Simulation summary

Compound & System & Theory & Remark & O 1s XPS peak position on a binding-energy scale zeroed at the adsorbate-free surface's vacuum level and calibrated with one measured line [eV] & XPS chemical shift of O 1s from the substrate component [eV] \\
\hline
(101) face of alpha-cristobalite SiO$_2$ carrying 4.9 hydroxyls per square nanometre as single silanols & surface O atom (bonded to Si; accepting an H bond from N, accepting an H bond from O; level with the adsorbate-free surface's top heavy atom) beside reacted Zr(NMe2)4 (turned into C8H26N4Zr (with H2 from the slab, on O)), adsorbate coverage of 0.61 per nm² & PBEsol ΔSCF on r2SCAN+rVV10 geometries & its lab check passed, but had no case like this; other products may be lower & 535.13 & -2.81 \\